Calculated properties

rock-salt TiN (Fm-3m) by DFT-LDA → DOS near EF (about ±0.2 eV) 0.386 states/eV per atom, average vF 7.556 10⁵ m/s
monoclinic Hf2SSeTe2 (C2/m, no. 12) by DFT (PBE) → theoretical density 7.103 g/cm^3, nearest-neighbor distance averaged over all atoms 2.701 angstrom, lattice constant a 13.38 angstrom, cell length b 7.714 angstrom, c-axis lattice parameter 8.178 angstrom, β (conventional cell) 126.7 °
GeTi2O6 (C222) by DFT (PBE) (remark: doubtful) → CBM effective mass 1.58 m_0
rhombohedral NaLiNb2O6 (R3, no. 146), biaxial ε∥ = +3%, (11-20) plane by PET-OMat-S (machine-learned potential) → average volume per atom 13 Å^3/atom
orthorhombic Li4CaB2O6 (Pnnm, no. 58), biaxial ε∥ = +1.5%, (100) plane by DFT (PBE) → CBM effective mass 0.62 m_0
orthorhombic W2MoO9 (Cmmm, no. 65) by MACE-MPA-0 (machine-learned potential) → average volume per atom 16 Å^3/atom
tetragonal CdSnMgO3 (P4mm, no. 99) by HSE06@PBE → theoretical minimum direct band gap 1.855 eV
trigonal InGa2P3 (P3m1, no. 156) by DFT (PBEsol) (remark: without LO-TO splitting) → maximum zone-center phonon frequency (no LO-TO splitting) 369 1/cm
trigonal Hf3TiAl2C2 (P-3m1, no. 164), P-3m1 ordering, 17% unlike pairs by DFT (PBEsol) → heat of formation -0.7 eV/atom
orthorhombic Fe2PtPd3Ni2 (Amm2, no. 38), +1.2% uniaxial strain parallel to [010] by PET-OMat-S (machine-learned potential) → average volume per atom 14 Å^3/atom
trigonal InGa3Se3S (P3m1, no. 156), +1.5% uniaxial strain parallel to [1-100] by r²SCAN+rVV10 → average volume per atom 25 Å^3/atom
AgIn (P-6m2) by RPBE (remark: without LO-TO splitting) → maximum zone-center phonon frequency (no LO-TO splitting) 138 1/cm
trigonal PbSi5Ge6 (P3m1, no. 156) by MS2 → theoretical band gap 0.0 eV
orthorhombic Sn2S3Se (Ima2, no. 46), +2% (001) biaxial strain, out-of-plane dimension fixed by DFT (PBEsol) → strain energy 5.255 meV atom⁻¹, average of the two in-plane principal stresses (tension taken as positive) 1.764 GPa
orthorhombic CoPt2Si6 (Immm, no. 71) by MACE-MPA-0 (machine-learned potential) (remark: without LO-TO splitting) → maximum zone-center phonon frequency (no LO-TO splitting) 343 1/cm
rhombohedral PtNi3Si4 (R3, no. 146) by DFT (r2SCAN) → heat of formation -0.3 eV/atom